| formula | case | functional | remark | result |
|---|---|---|---|---|
| atomic F adsorbed on Co/Si-terminated CoSi(100) | - | rev-vdW-DF2 | - | shortest bond from adsorbate F to surface Si 1.64 Å |
| Al$_{0.25}$Ga$_{0.75}$N (10$\bar{1}$0) surface, otherwise clean | reaction CH3* + H* → CH4(g) (recombinative desorption) at two bonded surface atoms (Ga-CH3 and N-H), A = 1.29 nm² per surface cell | rev-vdW-DF2//r2SCAN+rVV10 | r2SCAN+rVV10 missed its lab check on barriers; one random arrangement of the alloy | activation barrier 2.34 eV; reverse barrier (from the adsorbed products) 1.01 eV |